First-principles data

diamond cubic elemental silicon in Fd$\bar{3}$m, substitutional Mn dopant (Mn$_{\mathrm{Si}}$), charge 0, spin 3/2, about C3v symmetry, nucleus: Si with 4 Si at 2.35 to 2.37 Å, 3.84 Å from the atom with the most spin, mean of 6 alike / PBEsol on HSE06 geometries (remark: may be spin-contaminated) / Voronoi spin population of the atom: -0.008 electrons